formula  system  method  remark  result
aminated monoclinic HfO2(001) covered with bridging NH2 (3.8 per nm²) and bridging OH (3.8 per nm²)  band of the N-H stretch of NH bonded to two Hf and Mo (one mode per cell) at the reacting site after the step N-H* + MoO2Cl2 → N-MoO2Cl* + HCl, simulation cell of 1.1 nm²  PBEsol  not checked against measurements; the product may have lower forms  infrared intensity per cell for polarization perpendicular to the surface 1.1 km/mol
β-Si3N4(0001) with 6.0 NH2/nm² and 6.0 NH/nm²  band of the Si-N stretch of NH2 bonded to Si (mixed with the motion of the slab's own bonds; the higher in wavenumber of 2 such; 3 modes per cell) at the reacting site after the step Ru(dmbd)(CO)3 → Ru(dmbd)(CO)2* + CO (dmbd = 2,3-dimethylbutadiene), simulation cell of 1.5 nm²  r2SCAN+rVV10  not checked against measurements; the product may have lower forms  infrared intensity per cell for polarization perpendicular to the surface 62 km/mol
fully passivated Si(100)-2×1 with one OH on each dimer atom along one side of the row and one H on each along the other  band of the Si-H stretch of SiH bonded to three Si (one mode per cell) at the reacting site after the step O-H* + O-HfCl3* → (O)2HfCl2* + HCl (earlier: HfCl4 binds at O-H and loses Cl as HCl), simulation cell of 1.2 nm²  PBEsol  not checked against measurements; the product may have lower forms; rough, from few k-points  IR band intensity per simulation cell (sum over both field directions parallel to the surface) 13 km/mol
α-cristobalite SiO2(101) with 4.9 single silanols per nm²  band of the antisymmetric Si-C stretch of CH3 bonded to Si (mixed with the motion of the slab's own bonds; rock of CH3 bonded to Si; 2 modes per cell) at the reacting site before the step O-SiMe3* + SiCl4 → O-SiCl3* + SiMe3Cl (earlier: SiMe3(NMe2) binds at O-H and loses NMe2 as HNMe2), 1.6 nm² cell  HSE06-D3(BJ)  not checked against measurements; less sure, as it couples to atoms that were held  infrared intensity per cell for polarization perpendicular to the surface 0.1 km/mol
amorphous InGaZnO4 slab bearing 6.9 OH per square nanometer of surface  band of the bend of OH bonded to Ga and In (the 2nd highest in wavenumber of 4 such; one mode per cell) at the reacting site after the step O-H* + O-WF5* → (O)2WF4* + HF (earlier: WF6 binds at O-H and loses F as HF), simulation cell of 1.2 nm²  PBEsol  not checked against measurements; one small patch, and a learned potential made the glass; the product may have lower forms  infrared intensity per cell for polarization perpendicular to the surface 2.0 km/mol
(1-102)-oriented α-Al2O3 with a hydroxylated surface (4.1 terminal and 4.1 bridging OH sites/nm²)  band of the bend of OH bonded to three Al (the 2nd highest in wavenumber of 4 such; one mode per cell) at the reacting site after the step O-H* + SiMe3(NMe2) → O-SiMe3* + HNMe2, simulation cell of 1.2 nm²  r2SCAN+rVV10  not checked against measurements; the product may have lower forms  infrared intensity per cell for polarization perpendicular to the surface 0.7 km/mol